DFT results

We ran DFT (PBEsol) on CdPb5S2Se4 [#1] (remark: doubtful) and found that its directional harmonic mean hole mass ⟨1/mh*⟩⁻¹ is 0.213 m0.